First-principles data

Li14Mg4Cd2ZnSi7Te28 (107) (I-4)
functional: r²SCAN
surface energy per unit area: 0.34 J/m^2

Ti3W2ReSi12 (C222)
functional: r²SCAN
enthalpy of formation: -0.42 eV per atom

M'-type YTaO4
functional: r²SCAN
density: 7.53 g/cc
cohesive energy of the solid: 7.47 eV per atom
experimental value: YTaO4 (M' monoclinic, P2/c): density = 7.55 g/cm³ (lightly doped phosphor)

GeTe2 (Fdd2)
functional: r²SCAN
V/N: 38.2 Å³/atom

HfZrO3S (P2_1/c), temperature: 300
functional: r²SCAN
lattice thermal conductivity along the most conductive direction at 300 K (BTE, r2SCAN): 6.15 W/(m·K)
κL (avg., isotopically pure, 300 K, r2SCAN-BTE): 4.98 W/(m·K)
four-phonon (4ph) share of scattering among the phonons responsible for heat transport at 300 K from the Peierls–Boltzmann equation in r2SCAN: 3.5 %
κ-weighted median phonon MFP (r2SCAN, BTE, 300 K): 23.7 nm
a-axis lattice thermal conductivity at 300 K (r2SCAN, phonon BTE): 3.07 W/(m·K)
κ_lat,b (300 K, BTE, r2SCAN): 5.64 W/(m·K)

Be2AlPN4 (I-4)
functional: HSE06
net magnetic moment μ: 0.00 μB per atom

LaBiAl2O6 (R3)
functional: r2SCANh
calculated E_gap: 4.66 eV

CsIn5Te8 (P2)
functional: r2SCAN+rVV10
V/N: 40.0 Å³/atom

InV3O9 (11-1) (C2/m)
functional: r2SCAN+rVV10
surface energy per unit area: 0.92 J/m^2

Ca2InO(OH)3 (P2_1/m)
functional: r²SCAN
enthalpy of formation: -1.93 eV per atom

Rb4CaP (P4/nmm), (102) surface
functional: r²SCAN
surface energy per unit area: 0.19 J/m^2

TiSnO4 (Cmm2)
functional: r²SCAN
density: 5.65 g/cc
formation energy ΔEcp relative to the most competing phases: 24 meV atom⁻¹
cohesive energy of the solid: 5.79 eV per atom

stannite-type Cu2HgSiTe4 (103)
functional: r2SCAN+rVV10
surface energy per unit area: 0.53 J/m^2

Zn13Sb10 (C2), temperature: 600, bands: hse06
functional: Boltzmann transport with scattering in proportion to the density of states (r2SCAN's bands fitted to HSE06's, with spin-orbit coupling)
undoped Seebeck coefficient at 600 K (scattering rate proportional to the DOS): -24 μV/K

Ba3In2O6 (I4/mmm)
functional: the Bethe-Salpeter equation (on r2SCAN's bands, from G0W0's gap)
calculated first bright exciton energy (based on the G0W0 gap): 2.85 eV

HgIn2Te4 (P-42c), temperature: 600, bands: hse06, carriers: holes, doping: 19
functional: phonons at Γ and the response to a field (r2SCAN+rVV10)
DC dielectric constant specified in the AMSET settings: 14.4
ħω_po: 13 meV

W5Pd2Si10Bi2 (I4/mmm)
functional: r²SCAN
density: 10.34 g/cc
formation energy ΔEcp relative to the most competing phases: 121 meV atom⁻¹
cohesive energy of the solid: 5.43 eV per atom
DOS(EF): 0.41 per eV per atom

Ca6La6ScAl12Hf6SbO48 (R-3)
functional: r2SCANh
calculated E_gap: 3.21 eV

AcVO4 (P2_1/c), temperature: 600, mass of: Ac, mass: 138.9
functional: Boltzmann equation in r2SCAN, with Ac's mass set to 138.9
directionally averaged κL at 600 K from the r2SCAN phonon BTE with one element's mass altered: 1.57 W/(m·K)
lattice thermal conductivity along the most conductive direction at 600 K (BTE, r2SCAN, atomic mass of one element changed): 1.83 W/(m·K)
r2SCAN BTE phonon thermal conductivity κph in the direction of poorest heat conduction at 600 K, with one element assigned a different mass: 1.41 W/(m·K)
lattice thermal conductivity anisotropy κ_max/κ_min at 600 K with one element's mass changed (BTE, r2SCAN): 1.29
orientationally averaged lattice thermal conductivity κl at 600 K with monoisotopic elements and mass substitution on one species (Peierls–Boltzmann equation, r2SCAN): 1.57 W/(m·K)
r²SCAN BTE mode-averaged phonon linewidth normalized by frequency at 600 K with mass substitution on one element: 5.30 %

BaSrTi2O6 (P4/mmm)
functional: r²SCAN
V/N: 12.3 Å³/atom

FeAl2P3O12 (R-3c), temperature: 300
functional: Boltzmann equation in PET-OMat, on a structure that the potential relaxed and DFT didn't
fractional contribution of the wave-like channel to κph at T = 300 K from the BTE using a machine-learning potential (MLP): 11.19 %
fractional four-phonon scattering rate Γ4/Γ_tot of heat-carrying phonons at 300 K from the Boltzmann transport equation (BTE) using an ML interatomic potential: 5.1 %
cutoff MFP giving half of the total lattice thermal conductivity at 300 K by the BTE with a machine-learned force field: 48.7 nm
aa component of the lattice thermal conductivity tensor at 300 K (phonon Boltzmann equation, ML interatomic potential): 6.33 W/(m·K)
lattice contribution to the thermal conductivity along b at 300 K (Boltzmann transport, ML interatomic potential): 6.33 W/(m·K)
κL along c at 300 K (MLIP-BTE): 5.85 W/(m·K)

Hf3Ti2SnB8 (P-6m2)
functional: r²SCAN
net magnetic moment μ: 0.00 μB per atom

ScV4C4H (110) (I4/m)
functional: r²SCAN
E_vac − EF: 2.59 eV

PtTe5 (P-3m1)
functional: r2SCAN+D4
enthalpy of formation: -0.16 eV per atom